Compound & Case & Theory & Remark & Quadrupole coupling C_Q of ¹⁷O [MHz] & Field-gradient asymmetry η \\
\hline
amorphous indium gallium zinc oxide with an atomic ratio of In:Ga:Zn = 4:1:1 & O atom (bonded to 3 In and 1 Zn; 2.95 Å from the defect) at an O vacancy holding one H (charge -1; as H on metal; the missing O was bonded to 1 In and 2 Ga; nearest metals Ga at 1.6 Å, In at 1.7 Å, Ga at 2.1 Å, In at 3.5 Å and In at 3.6 Å) & r²SCAN & such values missed their lab check; a learned potential made the glass; it may ionize in a larger cell; metals trap two of the electrons, and in HSE06 such forms are almost never as stable as charge +1 & 2.70 & 0.69 \\